Calculated properties

At the HSE06 on r²SCAN geometries level, an O atom (bonded to 1 Ga and 2 Zn at 1.80 to 1.95 Å) in amorphous form of InGaZnO₄ (pristine structure from quench run 2) (remark: such values missed their lab check; a learned potential made the glass) shows a quadrupole coupling C_Q of ¹⁷O of 5.17 MHz.